Computed values

compound & symmetry & functional & E$_{mix}$ (ref. NbNiSi$_{2}$ and NbPtSi$_{2}$, both P4/nmm) [meV per atom] \\
\hline
Nb2NiPtSi4 & P-4m2 & PET-OMat-S (machine-learned potential) & -24.16 \\